Relaxed structures from a DFT study of Mo on Si's site near the interface of amorphous SiO2 on monolayer MoS2

They can include metastable forms and reference structures, such as a clean host or a free molecule. Learned potentials proposed many of the starting structures, and made any amorphous part.

A periodic cell (H8Mo17O86S32Si40, charge +1, net moment 1 μB), relaxed in HSE06+D3(BJ):
183
Lattice="12.6898 0 0 0 10.9897 0 0 0 22.2049" pbc="T T T"
S 0.766 0.019 1.529
S 3.939 0.019 1.519
S 7.116 0.016 1.52
S 10.29 0.01 1.522
S 2.354 2.77 1.521
S 5.536 2.763 1.518
S 8.709 2.759 1.521
S 11.876 2.764 1.521
S 0.772 5.516 1.528
S 3.941 5.505 1.523
S 7.123 5.504 1.524
S 10.298 5.508 1.531
S 5.534 8.258 1.523
S 8.71 8.264 1.526
S 11.866 8.254 1.537
S 2.363 8.259 1.557
Mo 0.773 1.85 3.06
Mo 7.12 1.847 3.057
Mo 10.291 1.844 3.059
Mo 3.946 1.853 3.051
Mo 2.357 4.596 3.065
Mo 5.532 4.591 3.056
Mo 8.71 4.588 3.06
Mo 11.878 4.597 3.061
Mo 0.766 7.341 3.072
Mo 3.951 7.335 3.061
Mo 7.127 7.34 3.053
Mo 10.286 7.339 3.068
Mo 2.357 10.102 3.068
Mo 5.528 10.097 3.056
Mo 8.699 10.087 3.059
Mo 11.874 10.089 3.066
S 0.769 0.023 4.605
S 3.943 0.036 4.589
S 7.113 0.018 4.596
S 10.278 0.009 4.587
S 2.361 2.762 4.597
S 5.532 2.762 4.594
S 8.707 2.757 4.599
S 11.879 2.77 4.582
S 0.769 5.508 4.607
S 3.95 5.505 4.598
S 7.122 5.506 4.592
S 10.287 5.503 4.598
S 2.363 8.262 4.6
S 5.541 8.253 4.578
S 8.697 8.256 4.599
S 11.87 8.257 4.607
H 4.908 8.908 6.701
O 11.06 1.372 7.129
H 11.821 6.683 7.17
O 4.636 9.626 7.28
H 10.813 0.51 7.469
O 10.985 3.95 7.669
O 11.052 6.634 7.742
H 10.232 8.339 7.688
O 9.707 9.152 7.748
O 0.617 2.677 7.896
Si 11.675 2.541 8.04
O 7.203 9.869 8.005
Si 5.656 10.108 8.423
Si 10.851 5.265 8.606
O 5.309 0.662 8.744
Si 8.426 9.09 8.726
O 3.093 2.119 8.841
O 8.03 7.572 9.11
Si 1.54 2.309 9.182
O 9.36 5.323 9.214
O 5.477 3.166 9.411
O 6.647 5.41 9.45
Si 4.555 1.855 9.497
O 11.403 2.232 9.63
O 12.012 5.149 9.726
O 0.927 0.902 9.778
Si 8.06 6.118 9.768
O 5.473 9.249 9.779
O 8.737 9.831 10.126
Si 5.555 4.536 10.248
O 1.313 3.458 10.324
O 4.092 5.196 10.275
O 1.665 6.048 10.437
O 11.193 10.751 10.447
Si 12.148 1.062 10.466
Si 0.591 4.865 10.666
O 3.632 7.688 10.785
Si 4.527 8.972 11.028
O 4.391 1.612 11.095
Si 3.134 6.207 11.066
Si 9.687 10.697 11.055
O 9.094 1.223 11.158
O 3.49 10.188 11.27
O 8.128 6.058 11.389
O 5.91 4.375 11.831
O 12.458 1.449 12.016
O 10.564 5.95 11.963
Si 3.765 0.543 12.115
O 9.144 3.65 12.208
O 0.191 4.98 12.254
Si 9.151 5.275 12.347
O 5.483 8.808 12.331
Si 8.607 2.136 12.4
O 6.983 2.148 12.471
O 0.787 10.058 12.543
O 9.719 10.078 12.559
O 2.387 1.144 12.704
O 3.101 5.953 12.684
O 12.502 7.603 12.709
Si 0.866 0.655 12.887
Si 11.886 6.113 12.857
Si 6.085 3.354 13.047
O 4.794 0.137 13.304
Si 0.643 8.745 13.463
Si 5.785 9.859 13.522
O 7.306 10.346 13.56
O 9.082 1.324 13.743
O 4.644 2.916 13.692
O 2.115 8.157 13.816
Si 8.862 10.694 13.796
O 8.899 5.61 13.899
Si 2.75 6.69 14.073
O 6.883 3.975 14.322
O 0.482 0.864 14.446
O 11.443 5.981 14.414
O 12.622 9.278 14.847
O 5.485 9.127 14.922
O 1.657 5.853 14.954
Si 9.947 6.019 15.047
O 4.109 6.84 14.951
Si 4.143 2.913 15.217
O 9.367 10.056 15.176
O 2.714 3.579 15.449
Si 0.165 10.715 15.537
O 9.383 7.442 15.556
O 3.885 1.348 15.729
Si 4.824 7.984 15.83
Si 6.799 3.756 15.921
Si 1.756 4.717 16.089
O 5.208 3.581 16.22
O 9.983 4.956 16.264
Si 9.277 8.877 16.266
O 7.545 2.386 16.38
O 1.55 10.595 16.444
O 11.737 0.294 16.5
O 0.407 3.899 16.531
O 7.448 4.959 16.787
O 5.944 7.384 16.847
O 3.717 8.734 16.763
Mo 2.711 0.873 17.032
O 7.892 9.083 17.111
O 10.56 8.936 17.23
Si 8.93 4.876 17.488
O 2.351 5.335 17.465
O 9.471 1.008 17.56
Si 8.294 2.081 17.797
Si 11.032 0.811 17.857
O 1.594 1.975 17.912
Si 6.73 8.304 17.944
Si 0.346 3.099 17.95
O 11.722 2.239 18.229
O 3.734 10.977 18.243
O 8.975 3.474 18.281
Si 3.929 9.32 18.252
O 9.315 6.064 18.481
O 5.507 9.181 18.623
O 0.004 8.544 18.721
Si 11.16 9.076 18.721
O 7.258 1.602 18.931
H 6.96 0.695 18.986
Si 1.961 5.197 19.048
O 11.217 10.684 19.016
O 0.724 4.12 19.126
O 7.471 7.649 19.211
O 2.752 8.75 19.169
Si 8.96 7.133 19.641
O 1.44 6.576 19.666
Si 1.288 8.18 19.652
O 10.13 8.268 19.678
O 3.28 4.651 19.79
H 3.338 4.672 20.747
O 8.914 6.494 21.105
O 0.935 8.814 21.076
H 8.136 6.032 21.42
H 1.544 8.691 21.815

A periodic cell (H8Mo17O86S32Si40, charge +1, net moment 1 μB), relaxed in HSE06+D3(BJ):
183
Lattice="12.6898 0 0 0 10.9897 0 0 0 22.2049" pbc="T T T"
S 0.767 0.022 1.497
S 3.939 0.022 1.485
S 7.118 0.02 1.488
S 10.292 0.013 1.49
S 2.354 2.774 1.488
S 5.536 2.767 1.485
S 8.71 2.763 1.489
S 11.877 2.768 1.489
S 0.772 5.519 1.496
S 3.942 5.509 1.49
S 7.124 5.509 1.492
S 10.301 5.512 1.5
S 2.364 8.262 1.525
S 5.535 8.261 1.49
S 8.712 8.267 1.495
S 11.866 8.256 1.505
Mo 10.292 1.847 3.027
Mo 0.774 1.853 3.028
Mo 3.946 1.856 3.017
Mo 7.121 1.851 3.025
Mo 2.358 4.599 3.033
Mo 5.533 4.595 3.023
Mo 8.711 4.592 3.028
Mo 11.879 4.6 3.03
Mo 0.767 7.344 3.04
Mo 3.952 7.339 3.029
Mo 7.128 7.345 3.022
Mo 10.287 7.343 3.037
Mo 2.358 10.106 3.035
Mo 5.528 10.1 3.023
Mo 8.701 10.09 3.027
Mo 11.875 10.092 3.034
S 5.541 8.257 4.546
S 0.77 0.026 4.573
S 3.944 0.039 4.556
S 7.114 0.022 4.563
S 10.279 0.012 4.555
S 2.362 2.765 4.564
S 5.532 2.766 4.561
S 8.708 2.761 4.567
S 11.88 2.772 4.551
S 0.77 5.511 4.575
S 3.951 5.509 4.565
S 7.122 5.51 4.56
S 10.288 5.507 4.567
S 2.364 8.265 4.568
S 8.698 8.26 4.568
S 11.871 8.261 4.576
H 4.9 8.922 6.682
O 11.073 1.372 7.101
H 11.825 6.688 7.176
O 4.637 9.655 7.245
H 10.795 0.522 7.448
O 10.979 3.951 7.655
O 11.047 6.633 7.736
H 10.222 8.341 7.681
O 9.694 9.151 7.738
O 0.615 2.683 7.883
Si 11.673 2.542 8.023
O 7.194 9.871 8.003
Si 5.645 10.111 8.41
Si 10.844 5.262 8.597
O 5.303 0.661 8.749
Si 8.417 9.089 8.722
O 3.089 2.118 8.833
O 8.022 7.571 9.103
Si 1.534 2.307 9.171
O 9.353 5.322 9.203
O 5.469 3.168 9.41
O 6.64 5.408 9.447
Si 4.548 1.857 9.497
O 11.394 2.223 9.609
O 12.005 5.141 9.716
O 5.441 9.228 9.747
O 0.919 0.897 9.757
Si 8.054 6.116 9.762
O 8.729 9.828 10.122
Si 5.549 4.537 10.248
O 1.304 3.451 10.316
O 4.088 5.202 10.276
Si 12.141 1.056 10.447
O 1.659 6.041 10.429
O 11.184 10.745 10.433
Si 0.584 4.859 10.658
O 3.611 7.69 10.799
Si 4.514 8.973 11.016
Si 9.681 10.695 11.049
O 4.38 1.62 11.095
Si 3.123 6.204 11.069
O 9.09 1.222 11.151
O 3.485 10.195 11.257
O 8.124 6.056 11.383
O 5.904 4.376 11.831
O 12.453 1.444 11.995
O 10.56 5.951 11.952
Si 3.757 0.545 12.111
O 9.143 3.65 12.2
O 0.184 4.975 12.245
Si 9.149 5.275 12.34
O 5.488 8.819 12.307
Si 8.605 2.136 12.393
O 6.981 2.15 12.466
O 0.787 10.054 12.535
O 9.715 10.079 12.554
O 2.378 1.142 12.701
O 3.084 5.942 12.685
O 12.5 7.602 12.695
Si 11.883 6.113 12.845
Si 0.855 0.653 12.875
Si 6.083 3.354 13.047
O 4.787 0.137 13.298
Si 0.638 8.742 13.456
Si 5.782 9.86 13.509
O 7.302 10.35 13.551
O 9.081 1.325 13.736
O 4.647 2.914 13.698
O 2.106 8.148 13.818
Si 8.858 10.695 13.791
O 8.9 5.61 13.891
Si 2.742 6.681 14.076
O 6.886 3.976 14.319
O 0.453 0.867 14.428
O 11.444 5.983 14.403
O 12.613 9.279 14.837
O 4.106 6.833 14.943
O 5.48 9.117 14.902
O 1.656 5.843 14.966
Si 9.949 6.022 15.037
Si 4.15 2.908 15.225
O 9.361 10.058 15.171
O 2.72 3.57 15.457
O 9.386 7.443 15.547
Si 0.16 10.717 15.524
O 3.905 1.343 15.738
Si 4.825 7.979 15.819
Si 6.804 3.757 15.918
Si 1.763 4.706 16.1
O 5.214 3.589 16.221
O 9.992 4.954 16.25
Si 9.268 8.877 16.26
O 7.546 2.381 16.367
O 1.558 10.598 16.409
O 11.745 0.29 16.506
O 0.417 3.885 16.548
O 7.461 4.951 16.789
O 5.948 7.378 16.829
O 3.719 8.731 16.752
Mo 2.728 0.85 17.033
O 7.885 9.073 17.102
O 10.551 8.939 17.225
Si 8.948 4.865 17.481
O 2.36 5.326 17.476
O 9.482 1.001 17.584
Si 8.296 2.071 17.774
Si 11.046 0.802 17.865
O 1.609 1.951 17.916
Si 6.726 8.295 17.939
Si 0.367 3.078 17.963
O 11.739 2.224 18.248
O 9.002 3.456 18.262
Si 3.928 9.295 18.251
O 3.732 10.952 18.252
O 9.339 6.045 18.481
O 5.49 9.125 18.64
O 12.688 8.522 18.699
Si 11.158 9.063 18.712
O 7.167 1.536 18.792
O 11.226 10.67 19.021
O 0.752 4.092 19.143
Si 1.971 5.188 19.059
O 7.478 7.625 19.193
O 2.741 8.722 19.155
Si 8.966 7.119 19.63
Si 1.277 8.163 19.639
H 7.4 1.257 19.677
O 1.421 6.559 19.674
O 10.133 8.255 19.675
O 3.297 4.671 19.809
H 3.355 4.72 20.764
O 8.909 6.478 21.095
O 0.918 8.816 21.054
H 8.105 6.066 21.419
H 1.532 8.704 21.79

A periodic cell (H8Mo17O86S32Si40, net moment 2 μB), relaxed in HSE06+D3(BJ):
183
Lattice="12.6898 0 0 0 10.9897 0 0 0 22.2049" pbc="T T T"
S 2.477 2.738 1.524
S 5.656 2.733 1.524
S 8.828 2.726 1.523
S 11.999 2.731 1.522
S 0.896 5.482 1.528
S 4.065 5.476 1.53
S 7.24 5.472 1.53
S 10.418 5.475 1.528
S 5.654 8.225 1.529
S 8.83 8.231 1.528
S 11.99 8.22 1.534
S 0.891 10.975 1.529
S 4.062 10.976 1.523
S 7.237 10.973 1.525
S 10.412 10.967 1.523
S 2.487 8.224 1.556
Mo 0.895 1.817 3.062
Mo 4.066 1.82 3.056
Mo 7.241 1.815 3.062
Mo 10.413 1.812 3.061
Mo 2.481 4.564 3.068
Mo 5.652 4.56 3.065
Mo 8.831 4.555 3.061
Mo 12 4.564 3.06
Mo 0.889 7.307 3.071
Mo 4.072 7.302 3.07
Mo 7.248 7.308 3.058
Mo 10.408 7.307 3.066
Mo 2.48 10.067 3.07
Mo 5.65 10.063 3.062
Mo 8.822 10.054 3.062
Mo 11.997 10.055 3.065
S 4.064 0.002 4.593
S 2.481 2.729 4.601
S 5.653 2.728 4.6
S 8.829 2.726 4.601
S 11.999 2.737 4.584
S 0.889 5.476 4.607
S 4.069 5.472 4.607
S 7.245 5.475 4.597
S 10.41 5.472 4.596
S 2.481 8.228 4.604
S 5.663 8.222 4.588
S 8.822 8.223 4.601
S 11.992 8.223 4.606
S 0.89 10.979 4.606
S 7.237 10.975 4.6
S 10.404 10.966 4.588
H 5.005 8.852 6.765
O 10.979 1.44 7.159
H 11.797 6.753 7.22
O 4.68 9.576 7.306
H 10.79 0.56 7.491
O 10.936 4.006 7.695
O 10.999 6.685 7.748
H 10.19 8.339 7.713
O 9.668 9.155 7.767
O 0.563 2.725 7.899
Si 11.624 2.596 8.068
O 7.213 9.964 8.069
Si 5.651 10.169 8.445
Si 10.803 5.323 8.629
O 5.236 0.724 8.658
O 3.047 2.194 8.819
Si 8.403 9.114 8.768
O 7.933 7.603 9.102
Si 1.498 2.374 9.185
O 9.303 5.382 9.214
Si 4.498 1.883 9.485
O 5.441 3.18 9.464
O 6.57 5.433 9.487
O 11.369 2.293 9.659
O 11.988 5.231 9.726
O 0.896 0.97 9.791
Si 7.986 6.152 9.778
O 5.474 9.393 9.845
O 8.77 9.78 10.189
O 1.272 3.528 10.315
Si 5.515 4.538 10.326
O 4.032 5.148 10.408
Si 12.124 1.127 10.499
O 1.643 6.107 10.494
O 11.184 10.805 10.451
Si 0.556 4.929 10.687
O 3.691 7.67 10.661
Si 4.495 8.983 11.034
O 4.311 1.558 11.056
Si 3.117 6.257 11.122
Si 9.696 10.703 11.093
O 9.056 1.211 11.171
O 3.401 10.139 11.309
O 8.069 6.095 11.392
O 5.927 4.374 11.889
O 10.495 5.914 11.944
O 12.427 1.527 12.042
Si 3.699 0.518 12.116
O 9.06 3.649 12.188
O 0.135 5.013 12.265
Si 9.073 5.271 12.34
Si 8.547 2.128 12.405
O 5.421 8.771 12.35
O 6.928 2.119 12.462
O 0.656 10.108 12.475
O 12.392 7.628 12.62
O 9.771 10.11 12.606
O 2.336 1.133 12.707
O 3.093 6.15 12.749
Si 11.804 6.139 12.846
Si 0.805 0.677 12.915
Si 6.049 3.317 13.096
O 4.776 0.128 13.263
Si 0.46 8.806 13.405
O 7.308 10.349 13.407
Si 5.786 9.87 13.482
O 4.613 2.887 13.701
O 9.034 1.336 13.756
O 1.938 8.277 13.821
Si 8.832 10.702 13.801
O 8.815 5.616 13.883
Si 2.635 6.854 14.136
O 6.878 3.887 14.374
O 11.347 6.045 14.398
O 0.451 0.831 14.475
O 12.332 9.316 14.719
O 5.587 9.185 14.921
O 1.56 5.961 14.96
Si 9.852 6.042 15.036
O 3.931 7.121 15.077
Si 4.043 2.865 15.227
O 9.207 10.055 15.21
O 2.703 3.722 15.281
O 9.248 7.448 15.546
Si 12.678 10.679 15.535
O 3.793 1.336 15.683
Si 4.767 8.219 15.895
Si 6.716 3.71 15.975
Si 1.715 4.749 16.029
O 5.129 3.551 16.23
O 9.89 4.969 16.24
O 11.459 0.311 16.349
Si 9.196 8.867 16.295
O 7.479 2.366 16.492
O 0.365 3.946 16.454
O 1.238 10.366 16.501
O 7.358 4.946 16.815
O 3.809 9.228 16.782
Mo 2.698 0.478 16.954
O 5.783 7.522 16.96
O 10.528 8.875 17.199
O 7.852 9.076 17.206
O 2.339 5.339 17.411
Si 8.858 4.902 17.482
O 1.681 1.974 17.578
O 9.401 1.025 17.73
Si 10.994 0.816 17.808
Si 0.45 2.978 17.788
Si 8.246 2.124 17.91
O 11.765 2.197 18.124
Si 6.663 8.361 18.059
O 8.943 3.531 18.324
O 9.242 6.126 18.433
Si 3.911 9.43 18.424
O 3.491 10.984 18.612
O 12.667 8.446 18.729
Si 11.162 9.045 18.678
O 5.492 9.26 18.789
O 11.269 10.652 18.924
O 0.807 3.956 19.035
Si 1.956 5.104 18.988
H 6.758 0.883 19.069
O 7.213 1.725 19.085
O 2.785 8.492 19.08
O 7.413 7.655 19.297
H 3.753 3.928 19.608
Si 8.936 7.158 19.636
Si 1.29 8.041 19.605
O 1.358 6.437 19.651
O 10.098 8.297 19.662
O 3.272 4.721 19.845
O 1.023 8.724 21.036
O 8.954 6.476 21.088
H 8.189 5.982 21.39
H 1.681 8.602 21.728

A periodic cell (H8Mo17O86S32Si40, charge +2), relaxed in HSE06+D3(BJ):
183
Lattice="12.6898 0 0 0 10.9897 0 0 0 22.2049" pbc="T T T"
S 0.738 0.03 1.513
S 3.909 0.032 1.503
S 7.085 0.028 1.504
S 10.261 0.021 1.505
S 2.325 2.783 1.504
S 5.506 2.775 1.502
S 8.679 2.771 1.504
S 11.848 2.777 1.504
S 0.743 5.529 1.512
S 3.913 5.518 1.506
S 7.093 5.517 1.508
S 10.269 5.52 1.516
S 2.334 8.271 1.544
S 5.504 8.271 1.507
S 8.68 8.273 1.51
S 11.837 8.264 1.522
Mo 0.744 1.862 3.041
Mo 3.916 1.866 3.033
Mo 7.09 1.86 3.04
Mo 10.262 1.855 3.04
Mo 2.328 4.608 3.047
Mo 5.503 4.603 3.038
Mo 8.681 4.6 3.042
Mo 11.849 4.609 3.043
Mo 3.923 7.347 3.045
Mo 7.096 7.353 3.036
Mo 5.497 10.108 3.039
Mo 8.669 10.098 3.04
Mo 11.845 10.1 3.048
Mo 10.256 7.35 3.051
Mo 0.737 7.353 3.056
Mo 2.328 10.115 3.051
S 0.74 0.036 4.586
S 3.914 0.048 4.57
S 7.084 0.03 4.576
S 10.248 0.02 4.564
S 2.332 2.775 4.578
S 5.503 2.775 4.575
S 8.678 2.769 4.579
S 11.85 2.782 4.559
S 0.74 5.519 4.588
S 3.921 5.517 4.579
S 7.092 5.519 4.573
S 10.258 5.514 4.58
S 2.334 8.274 4.582
S 5.511 8.266 4.562
S 8.667 8.268 4.58
S 11.84 8.27 4.589
H 4.804 8.91 6.739
O 11.095 1.363 7.064
H 11.886 6.737 7.265
O 4.592 9.685 7.264
H 10.744 0.546 7.425
O 10.983 3.954 7.629
O 11.059 6.641 7.742
H 10.208 8.352 7.671
O 9.671 9.157 7.721
O 0.617 2.68 7.861
Si 11.674 2.541 7.989
O 7.16 9.844 7.996
Si 5.621 10.098 8.428
Si 10.852 5.258 8.585
Si 8.398 9.083 8.71
O 5.309 0.647 8.804
O 3.087 2.092 8.822
Si 1.531 2.287 9.147
O 8.028 7.562 9.1
O 9.363 5.313 9.194
O 5.455 3.167 9.413
O 6.659 5.39 9.436
Si 4.538 1.855 9.512
O 11.377 2.208 9.57
O 0.904 0.878 9.725
O 12.014 5.119 9.7
Si 8.066 6.107 9.754
O 5.416 9.192 9.752
O 8.701 9.836 10.106
Si 5.556 4.541 10.239
O 1.31 3.425 10.3
O 4.112 5.239 10.261
Si 12.122 1.042 10.406
O 1.665 6.02 10.408
O 11.166 10.732 10.422
Si 0.594 4.835 10.638
O 3.572 7.709 10.862
Si 4.501 8.98 11.036
Si 9.661 10.69 11.035
O 9.086 1.223 11.145
O 4.349 1.655 11.117
Si 3.119 6.202 11.062
O 3.488 10.219 11.27
O 8.132 6.05 11.378
O 5.903 4.378 11.828
O 10.572 5.942 11.934
O 12.441 1.448 11.951
Si 3.745 0.567 12.128
O 9.149 3.648 12.204
O 0.195 4.951 12.227
Si 9.16 5.273 12.333
O 5.484 8.849 12.326
Si 8.612 2.135 12.389
O 6.986 2.149 12.474
O 0.777 10.054 12.508
O 9.682 10.068 12.541
O 12.53 7.582 12.647
O 2.359 1.139 12.739
O 3.067 5.903 12.675
Si 0.828 0.655 12.836
Si 11.9 6.098 12.816
Si 6.101 3.365 13.043
O 4.773 0.167 13.325
Si 0.658 8.725 13.403
Si 5.766 9.885 13.531
O 7.29 10.356 13.617
O 9.09 1.322 13.732
O 4.666 2.93 13.719
O 2.133 8.156 13.777
Si 8.857 10.695 13.793
O 8.925 5.615 13.888
Si 2.747 6.68 14.046
O 6.905 3.992 14.315
O 0.359 0.858 14.382
O 11.474 5.995 14.38
O 12.633 9.236 14.807
O 4.121 6.814 14.906
O 5.417 9.153 14.926
O 1.65 5.89 14.97
Si 9.984 6.03 15.023
Si 4.184 2.997 15.239
O 9.405 10.066 15.166
O 2.754 3.642 15.46
O 9.421 7.449 15.545
Si 0.14 10.685 15.453
O 3.916 1.419 15.809
Si 4.821 7.953 15.799
Si 6.854 3.774 15.913
Si 1.78 4.763 16.104
O 5.261 3.626 16.243
O 10.047 4.97 16.244
O 1.666 10.617 16.223
Si 9.285 8.882 16.252
O 7.583 2.388 16.355
O 11.878 0.217 16.586
O 0.45 3.909 16.558
O 7.519 4.96 16.788
O 5.96 7.363 16.796
O 3.69 8.641 16.769
Mo 2.766 0.763 16.998
O 7.884 9.075 17.07
O 10.546 8.952 17.248
O 9.569 1.02 17.517
Si 9.008 4.867 17.476
O 2.372 5.379 17.483
Si 8.363 2.068 17.743
O 1.716 1.948 17.78
Si 11.102 0.776 17.888
Si 0.425 3.08 17.95
Si 6.747 8.271 17.907
O 9.07 3.448 18.24
O 3.678 10.86 18.225
O 11.847 2.177 18.265
Si 3.927 9.172 18.267
O 9.393 6.03 18.497
O 5.492 9.082 18.628
O 0.003 8.526 18.708
Si 11.154 9.056 18.736
O 7.261 1.497 18.77
Si 2.023 5.201 19.07
O 11.221 10.662 19.063
O 0.886 4.014 19.156
O 7.5 7.599 19.154
O 2.739 8.659 19.19
Si 8.978 7.1 19.634
H 7.505 1.26 19.665
O 1.371 6.522 19.696
Si 1.251 8.128 19.671
O 10.141 8.242 19.698
O 3.387 4.77 19.8
H 3.459 4.814 20.755
O 8.886 6.471 21.101
O 0.902 8.798 21.075
H 8.077 6.064 21.416
H 1.497 8.67 21.826

A periodic cell (H8Mo17O86S32Si40, net moment 2 μB), relaxed in HSE06+D3(BJ):
183
Lattice="12.6898 0 0 0 10.9897 0 0 0 22.2049" pbc="T T T"
S 2.407 2.734 1.531
S 5.587 2.727 1.529
S 8.759 2.722 1.529
S 11.928 2.727 1.528
S 0.825 5.478 1.536
S 3.994 5.47 1.536
S 7.172 5.467 1.534
S 10.348 5.471 1.536
S 5.584 8.222 1.534
S 8.76 8.227 1.534
S 11.919 8.216 1.541
S 0.82 10.971 1.537
S 3.992 10.972 1.529
S 7.167 10.968 1.53
S 10.341 10.963 1.529
S 2.417 8.221 1.563
Mo 0.824 1.813 3.068
Mo 3.997 1.816 3.062
Mo 7.171 1.81 3.067
Mo 10.342 1.807 3.067
Mo 2.409 4.559 3.076
Mo 5.584 4.554 3.069
Mo 8.761 4.551 3.068
Mo 11.929 4.559 3.068
Mo 0.819 7.304 3.078
Mo 4.002 7.299 3.074
Mo 7.178 7.303 3.063
Mo 10.337 7.302 3.074
Mo 8.752 10.05 3.068
Mo 2.409 10.064 3.077
Mo 5.58 10.059 3.068
Mo 11.926 10.051 3.072
S 2.411 2.725 4.607
S 5.584 2.724 4.606
S 8.759 2.721 4.608
S 11.929 2.732 4.59
S 0.819 5.472 4.614
S 4 5.469 4.611
S 7.175 5.47 4.603
S 10.338 5.467 4.604
S 2.412 8.225 4.61
S 5.594 8.217 4.591
S 8.751 8.219 4.607
S 11.922 8.221 4.613
S 0.819 10.976 4.613
S 3.994 10.988 4.6
S 7.166 10.971 4.606
S 10.332 10.962 4.595
H 4.952 8.853 6.765
O 11.039 1.374 7.166
H 11.873 6.716 7.22
O 4.669 9.6 7.299
H 10.833 0.504 7.513
O 10.985 3.951 7.67
O 11.058 6.638 7.719
H 10.232 8.337 7.677
O 9.713 9.154 7.735
O 0.612 2.674 7.902
O 7.225 9.903 8.017
Si 11.672 2.545 8.067
Si 5.677 10.135 8.435
Si 10.854 5.274 8.597
O 5.303 0.693 8.694
Si 8.441 9.102 8.729
O 3.089 2.135 8.832
O 8.025 7.584 9.091
Si 1.541 2.326 9.195
O 9.355 5.339 9.18
O 5.474 3.184 9.4
O 6.641 5.426 9.429
Si 4.555 1.87 9.486
O 11.411 2.259 9.66
O 12.02 5.171 9.707
O 0.928 0.929 9.806
Si 8.057 6.128 9.752
O 5.508 9.317 9.814
O 8.776 9.82 10.13
Si 5.555 4.553 10.243
O 1.318 3.49 10.315
O 4.088 5.204 10.269
O 1.67 6.077 10.407
Si 12.157 1.095 10.512
O 11.205 10.781 10.465
Si 0.598 4.897 10.66
O 3.655 7.704 10.695
Si 3.138 6.241 11.044
Si 4.519 8.992 11.025
O 4.399 1.603 11.073
Si 9.7 10.706 11.072
O 9.082 1.222 11.156
O 3.471 10.197 11.258
O 8.14 6.061 11.367
O 5.933 4.402 11.814
O 10.571 5.951 11.94
Si 3.753 0.554 12.107
O 12.457 1.49 12.057
O 9.151 3.648 12.183
O 0.197 5.013 12.24
Si 9.161 5.273 12.329
O 5.44 8.792 12.344
Si 8.591 2.142 12.396
O 6.971 2.171 12.446
O 0.758 10.097 12.513
O 9.728 10.088 12.572
O 2.38 1.174 12.667
O 3.1 6.021 12.657
O 12.498 7.631 12.674
Si 11.887 6.145 12.846
Si 0.869 0.677 12.924
Si 6.081 3.38 13.043
O 4.784 0.14 13.286
Si 0.622 8.786 13.443
Si 5.77 9.862 13.517
O 7.291 10.351 13.483
O 9.056 1.327 13.74
O 4.64 2.969 13.663
O 2.116 8.225 13.754
Si 8.835 10.695 13.793
O 8.901 5.608 13.873
Si 2.729 6.756 14.052
O 6.907 3.984 14.305
O 11.429 6.017 14.395
O 0.549 0.844 14.489
O 12.584 9.289 14.811
O 1.6 5.958 14.91
O 4.086 6.897 14.927
O 5.514 9.142 14.926
Si 9.935 6.024 15.033
Si 4.103 2.971 15.195
O 9.278 10.04 15.178
O 2.71 3.732 15.332
O 9.335 7.431 15.537
Si 0.163 10.694 15.587
O 3.877 1.447 15.683
Si 4.811 8.014 15.834
Si 6.763 3.802 15.909
Si 1.7 4.781 16.021
O 5.172 3.707 16.17
O 9.982 4.951 16.239
Si 9.236 8.858 16.268
O 11.583 0.28 16.363
O 7.463 2.411 16.39
O 0.348 3.958 16.408
O 1.415 10.523 16.58
O 7.457 4.989 16.768
O 5.924 7.374 16.832
O 3.726 8.781 16.76
Mo 2.729 0.837 17.033
O 7.873 9.051 17.144
O 10.543 8.896 17.199
O 2.253 5.404 17.419
O 9.389 1.014 17.536
Si 8.935 4.878 17.47
Si 10.973 0.828 17.748
O 1.591 2.112 17.817
Si 8.234 2.1 17.791
Si 0.314 3.1 17.814
Si 6.699 8.267 17.962
O 11.659 2.257 18.074
O 8.948 3.481 18.271
Si 3.905 9.325 18.281
O 3.706 10.931 18.368
O 9.349 6.061 18.464
O 12.657 8.549 18.739
O 5.483 9.11 18.665
Si 11.137 9.098 18.685
H 6.597 0.926 18.817
O 11.185 10.711 18.926
O 7.217 1.642 18.955
O 0.552 4.169 19.008
Si 1.824 5.19 18.983
O 7.455 7.579 19.208
O 2.747 8.629 19.154
Si 8.97 7.131 19.614
Si 1.263 8.154 19.638
O 3.131 4.595 19.724
O 1.335 6.546 19.689
O 10.096 8.306 19.658
H 3.126 4.524 20.678
O 8.952 6.494 21.09
O 0.953 8.815 21.073
H 8.207 5.949 21.347
H 1.627 8.728 21.754
